First-principles data

ordered PbS0.25Te0.75 (C2/m); r²SCAN; shortest bond length from Pb to its first coordination sphere: 3.053 Å; longest Pb–neighbour distance in the first coordination sphere: 3.268 Å
PbHfO3 (R3m), at 15 GPa; HSE (remark: doubtful: two programs disagree under PBEsol); shortest bond length from Pb to its first coordination sphere: 2.443 Å; longest Pb–neighbour distance in the first coordination sphere: 2.443 Å
Pb2O3 (P21/c); r²SCAN; shortest bond length from Pb to its first coordination sphere: 2.114 Å; longest Pb–neighbour distance in the first coordination sphere: 3.058 Å
Pb5SnS2Te4 (Pm); r²SCAN; shortest bond length from Pb to its first coordination sphere: 2.879 Å; longest Pb–neighbour distance in the first coordination sphere: 3.454 Å
MgPb2SnSe4 (C2/m); HSE; shortest bond length from Pb to its first coordination sphere: 2.959 Å; longest Pb–neighbour distance in the first coordination sphere: 3.221 Å